Computed values

We ran r2SCAN meta-GGA on tetragonal NaO₄Rb₂Sb in I4̄ and found that its heat of formation is -1.72 eV atom⁻¹.

We ran rMS-RPBEl on tetragonal BiTi₇ in I4/mmm (remark: doubtful: it includes the strain energy of another functional's geometry) and found that its heat of formation is -0.07 eV atom⁻¹.

When MgCrIn4Se8 in R3m is calculated with r2SCAN meta-GGA, the heat of formation is -0.80 eV atom⁻¹.

When orthorhombic O₄SbTa in Cmc2₁ is calculated with HSE06 hybrid DFT, the heat of formation is -2.26 eV atom⁻¹.